DFT results

Formula	Symmetry	Method	Remark	Energy of formation [eV/atom]
Sc2InGa3N6	P31m	GGA-PBE	doubtful: it includes the strain energy of another functional's geometry	-0.7